| crystal | symmetry | method | electron-phonon resistivity at 300 K [micro-ohm cm] | measured |
|---|---|---|---|---|
| C54 titanium digermanide | - | DFT (r2SCAN) | 14.0 | resistivity = 20 μΩ cm |
| cubic PdCo2Te4 | Fd-3m, no. 227 | PBEsol + spin-orbit coupling | 55.0 | - |